- BiMnVO5 (P-1): r2SCAN+U lowest optical phonon frequency 61 cm-1
- MgVB4 (P6/mmm): r²SCAN density ρ 3.77 g cm⁻³, energy above the lowest-energy combination of other phases 13 meV per atom, cohesive energy per atom 5.66 eV/atom, N(E_F) 0.14 per eV per atom
- MgPd2Si (Fm-3m), substrate: MgO(001): r²SCAN misfit strain for the best simple lattice match to MgO(001) 2.9 %, lattice mismatch strain on MgO(001) (best symmetry-preserving match) 2.9 %, lattice mismatch strain with MgO(001) for the best simple match that retains symmetry 2.9 %, minimum coincidence cell area A_min on MgO(001) for misfit up to 2% 150 Å², strain energy on MgO(001) 8.5 meV per atom
- (01-12)-oriented Ir2Au surface (P-3m1): r²SCAN (remark: perhaps lowered by a distortion) surface energy σ 1.8 J/m^2
- Ba3Hf2O7 (I4/mmm): r²SCAN computed derivative of the smallest direct bandgap with respect to ln V -0.47 eV
- YNi2B2C (I4/mmm): r²SCAN volume per atom 11 Å³ per atom
- NaCuZrS3 (Cmcm): r²SCAN density ρ 3.89 g cm⁻³, energy above the lowest-energy combination of other phases -17 meV per atom, cohesive energy per atom 4.66 eV/atom
- LiSb2Te4 (R-3m): r2SCAN+rVV10 shear modulus G 16 GPa, Young's modulus E 42 GPa